crystal & symmetry & functional & remark & magnetization M [μB per atom] \\
\hline
AsGeY$_{2}$ & Cmcm, No. 63 & r2SCAN & - & 0.00 \\
CeO$_{8}$PbV$_{2}$ & I$\bar{4}$m2, No. 119 & r2SCAN+U+rVV10 & - & 0.00 \\
niobium monosulfide (NbS) & P$\bar{6}$m2, No. 187 & r2SCAN & - & 0.00 \\
Magnéli phase tetravanadium heptoxide & - & HSE06 & - & 0.00 \\
CdMg$_{4}$Se$_{5}$ & R3m, No. 160 & HSE06 & - & 0.00 \\
Bi$_{2}$MoO$_{6}$ & Cmce, No. 64 & r2SCAN & - & 0.00 \\
potassium hexachlorotellurate (K$_{2}$TeCl$_{6}$) & P2$_{1}$/c, No. 14 & r2SCAN+rVV10 & - & 0.00 \\
DyAg2Al2 & P4/nmm & r2SCAN & 4f moments left out & 0.00 \\
BiPd & P6$_{3}$/mmc, No. 194 & r2SCAN & - & 0.00 \\
La$_{3}$O$_{6}$Y & Cm, No. 8 & r2SCAN & - & 0.00 \\
AgSn$_{3}$Zr$_{5}$ & P6$_{3}$/mcm, No. 193 & r2SCAN & - & 0.00 \\
Sn$_{3}$Te$_{4}$ & R$\bar{3}$m, No. 166 & rev-vdW-DF2 & - & 0.00 \\
HfN$_{4}$Ti$_{5}$ & C2/m, No. 12 & r2SCAN & - & 0.00 \\
BiNb$_{2}$O$_{6}$ & C2/m, No. 12 & r2SCAN & - & 0.00 \\
Sr2CuTeO6 & I4/m, tetragonal & r2SCAN & - & 0.00 \\
AgGaSeTe & I2$_{1}$2$_{1}$2$_{1}$, No. 24 & r2SCAN+rVV10 & - & 0.00 \\